Computed values

With r²SCAN ΔSCF on r²SCAN+rVV10 geometries, we obtain for a Co atom (in C6H5CoO; bonded to 6 C, and to 4 Cu of the surface) of the adsorbed product of the step CoCp(CO)2 → Co(C5H5)(CO)* + CO* on uncovered (110) face of copper (adsorption density 0.93 nm⁻²) (remark: its lab check passed, but had no case like this; its calibration, in a metal, may not carry over; the product may have lower forms; less sure for a transition metal in a compound) a core-level Co 2p3/2 binding energy (from the Fermi level, calibrated to one measured line) of 778.39 eV.
Calculations on a surface Co atom (bonded to 9 Co, and to N of the adsorbate; 0.2 Å above the adsorbate-free surface's top heavy atom) beside intact adsorbed 1,2,4-triazole on bare Co(0001) (coverage 1.19 per nm²) with PBEsol ΔSCF on r²SCAN+rVV10 geometries (remark: its lab check passed, but had no case like this; its calibration, in a metal, may not carry over; about the mean of a spin-split line) yield a core-level Co 2p3/2 binding energy (from the Fermi level, calibrated to one measured line) of 778.27 eV.